First-principles data

Calculations on Pt2CoPdNi12 in Fmm2 with r2SCAN meta-GGA yield a ρ of 11.32 g/cm³, a mean distance to the closest neighbouring atom of 2.474 Å, an a-axis lattice constant of 8.330 Å, a cell length b of 10.12 Å, a c of 8.768 Å and an average distance d_avg from Co to the 12 nearest atoms of 2.486 Å. With r²SCAN-L, we obtain for Zn2Mg2S3Te in Cm, no. 8 (remark: doubtful) a hole effective mass (harmonic mean over directions) of 0.502 mₑ. Calculations on neutral V_Zn (site 2 of 2) in Zn2Hg2Se3Te in R3m, no. 160 (32-atom cell, from the pure elements) with r2SCAN meta-GGA (remark: doubtful) yield a ΔE_f of 2.4 eV. With HSE06 hybrid DFT, we obtain for a neutral Y vacancy in MgY2AlN in P4/mmm (30-atom cell, from the pure elements) (remark: doubtful: it includes the strain energy of another functional's geometry) a ΔE_f of 4.0 eV.